compound; system; functional; remark; mean ICOHP before the modification step for the back bonds to copper that remain intact, at a lifted surface copper atom bonded to 3 of the added chlorine atoms [eV]; average ICOHP of the intact back bonds to Cu after modification, for a lifted surface Cu atom bonded to 3 added Cl [eV]
initially bare Cu(111), after adsorbing 18.2 Cl per nm²; 0.66 nm² cell; r²SCAN+rVV10; "a rebuilt layer, which a real surface needn't reach; from a provisional projection; r2SCAN+rVV10's magnetism here may be an artefact"; -0.92; -0.46